Simulation summary

a 5-atom Pd cluster on Ta(110), lowest form found, unreacted with the surface; RPBE (remark: the same calculation in r2SCAN+rVV10 missed its lab check; this method wrongly makes the bulk metal magnetic); formation energy per metal atom (reference: bulk metal) -1.27 eV
BBr₃ + HI → BBr₂I + HBr TS (protolysis, gas phase), singlet path; ωB97X-D3(BJ); distance between the B and Br atoms of the bond being broken 2.13 Å; Mayer bond index of the breaking B···Br bond 0.87; distance between the H and I atoms of the bond being broken 1.87 Å; Mayer bond index of the breaking H···I bond 0.52; bond-forming B···I distance 2.34 Å; Mayer bond order of the developing boron–iodine bond 0.85
TiSi2 [Fddd], randomly placed C atoms on Si sites, 6.2 per 100 lattice sites, or 9% of the Si sites; PBEsol; typical C–C NN distance 3.31 Å; typical distance d(C–Ti) to the closest Ti atom 2.29 Å; typical distance d(C–Si) to the closest Si atom 2.08 Å; typical Ti–Ti NN distance 3.01 Å; typical distance d(Ti–Si) to the closest Si atom 2.50 Å; typical Si–Si NN distance 2.49 Å
reaction Ru(cyclo[C(CH2)CHCHCHCH])(MeCp)* → Ru(MeCp)* + cyclo[C(CH2)CHCHCHCH]* on Ru(0001); rev-vdW-DF2 (remark: this method missed its lab check); activation energy from the adsorbed reactant 0.05 eV
the reaction Mo(N(CH3)2)4* + H* → Mo(N(CH3)2)3* + HN(CH3)2* on Mo/N-terminated β-Mo2N(001); optB88-vdW//rev-vdW-DF2 (remark: the same calculation in rev-vdW-DF2 missed its lab check; a lower path, on which other bonds change too, may exist); barrier height from the separately adsorbed reactants 1.24 eV
SiCl(CH₃)₃ + Si₂H₆ → SiHCl(CH₃)₂ + CH₃SiH₂SiH₃ (gas-phase ligand exchange); r2SCAN-D4//ωB97X-D3(BJ) (remark: not checked against measurements); enthalpy of reaction at 298 K 13.5 kJ/mol
wurtzite AlN with Ca on 16.7% of the cation sites and Zr on 16.7% of the cation sites, (0001) film at -3% biaxial strain, one quasi-random Al32Ca8Zr8N48 cell; r2SCAN+rVV10 (remark: not checked against measurements); c-axis longitudinal speed of sound under open-circuit conditions 8.83 km/s
a-In-Ga-O (cation ratio In:Ga = 2:1), O atom (bonded to 3 In and 1 Ga; 3.40 Å from the defect) at interstitial H (charge +1; as a hydroxyl; nearest metals Ga at 2.5 Å, Ga at 2.6 Å, In at 2.7 Å, In at 2.8 Å and In at 2.9 Å); r2SCAN (remark: not checked against measurements; a learned potential made the glass; without the cell's charged background, about 0.2 eV higher per unit of positive charge; with the core hole its sign may differ); initial-state chemical shift of the O 1s binding energy from its mean in the defect-free film 0.14 eV; defect-induced initial-state shift in the O 1s binding energy of the same atom 0.28 eV